DFT results

PBEsol predicts that the (100) surface of ThRh2Si2 (I4/mmm) (4.1 Å film) has a work function of 4.5 eV.
r2SCAN gives GdPt3 (111) (Pm-3m, #221) (11.8 Å slab) a work function of 4.3 eV.
LDA gives the (11-20) surface of PtNiAl3 (P3m1) (4.1 Å film) a work function of 4.9 eV.
PBE gives Ta2MoCo (110) (Fm-3m, #225) (6.7 Å slab) a work function of 4.6 eV.
r2SCAN gives ordered Hf0.5Ti0.5N (010) (Pmmn, #59) (4.4 Å slab) a work function of 2.7 eV.
As measured, VO2 (P21/c) has a work function of 4.81 eV. PBEsol gives the (100) surface of rutile VO2 (P42/mnm) (9.1 Å film) a work function of 5.7 eV.
optB88-vdW gives a sheet of Ge2P2Te (P-3m1) (1 layer) a work function of 5.1 eV.
PBEsol gives ordered Zr0.5Ti0.5Si2 (010) (Amm2, #38) (3.6 Å slab) a work function of 4.4 eV.